| crystal | space group | system | theory | elastic strain energy [meV per atom] | ⟨σ_∥⟩ (tension positive) [GPa] |
|---|---|---|---|---|---|
| GaBAsSb | R3m | +0.8% biaxial strain in the (0001) plane | DFT (r2SCAN) | 1.668 | 1.598 |